Simulation summary

CdMg3Zn2O6 (Cm) by LDA => electron band mass 0.24 m₀
YScInN3 (Pmmn) by HISS => electron band mass 0.41 m₀
Cd3HgSeS3 (Amm2) by vdW-DF3-opt1 (remark: doubtful: the gap is so narrow that the bands may be inverted) => electron band mass 0.04 m₀
SnAu2F8 (P-1), two-dimensional (2D) nanosheet, 2-layer stack by rVV10 => electron band mass 2.99 m₀
KLiCrO4 (I-4) by PBEsol+U (remark: doubtful) => electron band mass 5.26 m₀
SiP (R3m) by HSE12 => electron band mass 0.31 m₀
CaCu3SiGe3O12 (R-3) by LDA (remark: doubtful) => electron band mass 4.73 m₀
Al5InGa2P2As6 (Cm) by PBEsol => electron band mass 0.10 m₀
ZnSnO3 (Pnma) by PBEsol => electron band mass 0.17 m₀
CaCu3Si4O12 (Im-3) by GAM => electron band mass 5.64 m₀
ZrPtSe4 (C2/m) by r2SCAN+D3(BJ) => electron band mass 0.51 m₀
CaAg2S2 (P-3m1) by PBEsol => electron band mass 0.15 m₀
Ca8As4BrClI2 (P2/m) by r2SCAN (remark: doubtful) => electron band mass 0.46 m₀
Mg2Zn3S4Se (I-4m2) by r2SCAN => electron band mass 0.22 m₀
Cd2SnGeP4 (I-4) by r2SCAN => electron band mass 0.09 m₀
LiLuS2 (I41/amd) by HISS+SOC => electron band mass 0.35 m₀
Mg3ScAlSiO8 (Cm) by r2SCAN => electron band mass 0.46 m₀
Sr2HfS4 (Pbam) by optPBE-vdW => electron band mass 0.58 m₀
ordered SiS0.5Se1.5 (C2/m) by BEEF-vdW => electron band mass 0.95 m₀
AuAlGeSe4 (C2) by HSE06 => electron band mass 0.17 m₀
KMnCl3 (P4/mbm) by r2SCAN (remark: not the ground state; doubtful) => electron band mass 1.32 m₀
TiCl2 (R3m), two-dimensional (2D) nanosheet, 1L by HSE06+D3(BJ) => electron band mass 1.57 m₀
MnHfF6 (R-3) by PBEsol (remark: doubtful) => electron band mass 2.04 m₀
KPb2C2O6F (P63/mmc), sheet, 1 layer by TASK => electron band mass 1.65 m₀